Calculated properties

PET-OMAD-S (machine-learned potential) run on Ba4CaAg [P4/mmm] finished: lowest zone-centre optic mode frequency (negative when imaginary) = 26.94 1/cm